- Nb2Se3Te in P-6m2: PBEsol+SOC DOS within ~0.4 eV of EF 0.807 states/eV per atom
- trigonal sodium rhodium sulfide NaRhS₂ in P3̄m1, no. 164: r²SCAN mass per unit volume 4.446 g cm⁻³, average nearest-neighbor distance ⟨dNN⟩ 2.515 angstrom, length of lattice vector a 3.600 angstrom, unit cell dimension c 6.322 angstrom, mean distance d_avg of the 8 nearest atoms from the Na site 2.933 angstrom
- monoclinic Au₂CaGeSe₂Te₂ in C2, no. 5, at the lattice parameters of Au₂CaSiSe₂Te₂: HSE calculated minimum vertical band gap 0.216 eV
- cubic intermetallic HfFeIrIn in F4̄3m, no. 216, biaxially strained by -2.4% in the (110) plane: r²SCAN mass per unit volume 14.55 g cm⁻³, average nearest-neighbor distance ⟨dNN⟩ 2.676 angstrom, shortest center-to-vertex distance in the Fe coordination polyhedron 2.673 angstrom, longest Fe bond length in the first coordination shell 2.764 angstrom, out-of-plane strain ε⊥ for the (110) orientation 1.687 %
- hexagonal ordered Ge₀.₂₅Si₀.₇₅ in P6̄m2, no. 187, -3% biaxial strain in (0001), no Poisson relaxation: r²SCAN-L strain energy 29.00 meV atom⁻¹, mean in-plane stress σ∥ (positive = tensile) -7.925 GPa
- Mg3Zr2 in R-3m: r²SCAN+SOC DOS within ~0.2 eV of EF 0.652 states/eV per atom
- monoclinic Na₂HgSnSSe₃ in Cm, no. 8: r²SCAN+rVV10 (remark: doubtful: it includes the strain energy of another functional's geometry) E_form -0.73 eV/atom
- B2 PdAl in Pm-3m, -1.2% biaxial strain in the (001) plane: SG4 (remark: doubtful: the k-mesh, or the interpolation on it, may be too coarse) lowest ω_opt(Γ) (< 0 if imaginary) 243.5 cm-1
- wurtz-stannite Ag₂ZnSiS₄, biaxially strained by +1% in the (001) plane: GGA-PBEsol calculated minimum vertical band gap 1.298 eV; vs expt.: unstrained Ag2ZnSiS4 (monoclinic, Pc): band gap 3.28 eV (direct)
- HfNb2O7 in Pa-3: PET-OMAD-S+D3(BJ) (machine-learned potential) longitudinal wave velocity of the polycrystalline aggregate 4.291 km/s, transverse sound velocity vt of the polycrystalline aggregate 2.351 km/s, elastic Debye temperature θD 292.6 K
- RbPtO6Cl in P312, +0.5% uniaxial strain along [0001]: GGA-PBEsol mean atomic volume 14.6 Å³ per atom
- cubic barium iron silver oxide Ba₂FeAgO₆ in Fm3̄m, no. 225: HSE (remark: not the ground state; doubtful: the cells may be in different spin or electronic states, so their differences needn't come from the stated change) DOS within ~0.2 eV of EF 0.172 states/eV per atom, spin polarization near the Fermi level -15.22 %
- cubic ordered CoSn₀.₂₅Si₁.₇₅ in P4̄3m, no. 215: HSE calculated bandgap energy 0.00 eV
- tetragonal rubidium potassium rhenium oxide RbK₂ReO₄ in I4̄, no. 82, biaxially strained by +1.6% in the (001) plane: r²SCAN+rVV10 strain energy 2.453 meV atom⁻¹, mean in-plane stress σ∥ (positive = tensile) 1.302 GPa
- tetragonal Rb₂GeF₄Br₂ in I4/mmm, no. 139, biaxially strained by +2.25% in the (100) plane: r²SCAN mean atomic volume 25.8 Å³ per atom
- MgCu2Zn3 in Cmmm: GGA-PBEsol calculated bandgap energy 0.00 eV